First-principles data

PbS3 (space group P2_1/m, monoclinic); r2SCAN+rVV10; calculated electronic band gap 0.82 eV
cubic perovskite barium stannate; r2SCANh; net magnetization 0.00 μB per atom
InAl7N8 (space group Cm); r2SCANh; ε(0) 8.4
LiCa3In (space group Cmcm); r²SCAN; density 2.53 g/cm³; E_hull (compound itself excluded from the hull) 21 meV per atom; atomization energy per atom 2.34 eV per atom; DOS at EF 0.61 per eV per atom
Sc2InC MAX phase; r2SCAN+rVV10; modulus of elasticity in shear 63 GPa; Young's modulus 154 GPa
Ti2AlC MAX phase (space group P6_3/mmc, hexagonal); GGA-PBEsol; ΔHf -0.75 eV per atom
LuCu2 (space group I4/mmm, tetragonal); r²SCAN; ΔHf -0.20 eV per atom
Al5As3Se3 (space group Cm, monoclinic), carriers: holes; full matrix elements in PBEsol, on HSE06's bands; μp (full-matrix-element calculation) 9 cm² V⁻¹ s⁻¹
Mg2MnGa3 (space group Cmcm, orthorhombic); r2SCAN+DMFT at 600 K with a fixed double counting, paramagnetic, with an assumed rate for phonons; DMFT resistivity at 600 K 168 micro-ohm cm
antiperovskite Ca3SbN; HSE; calculated electronic band gap 1.10 eV
Zn2AlO2N (space group Cmc21); r²SCAN; density 4.99 g/cm³; E_hull (compound itself excluded from the hull) 11 meV per atom; atomization energy per atom 4.51 eV per atom
popovite (Cu5O2(AsO4)2); HSE; HSE06 integrated intensity of the strongest infrared band 1141 km/mol per formula unit; summed intensity of all IR-active modes per unit volume with the HSE06 hybrid functional 39.30 km/mol per Å³; relative contribution of the most intense peak to the total infrared intensity at the HSE06 level 14 %; maximum phonon frequency ω_max at Γ (HSE06, no NAC) 933 1/cm
Sr3Hf2O7 (space group Cmc2_1, orthorhombic); DD-r2SCANH with spin-orbit coupling; calculated electronic band gap 6.98 eV
Mg4TeSe2S (space group I-42m, tetragonal), (101)-oriented surface; r²SCAN; surface energy 0.64 J m-2
Sr2Mg3H10 (space group C2/m, monoclinic); an independent-particle absorption spectrum (r2SCAN, shifted to HSE06's gap); calculated absorption onset relative to the band gap 0.50 eV; Δn at 589 nm 0.018; index of refraction at 589 nm 2.01
Pd5SnSe2 (space group I4/mmm, tetragonal); r2SCAN+rVV10; calculated electronic band gap 0.00 eV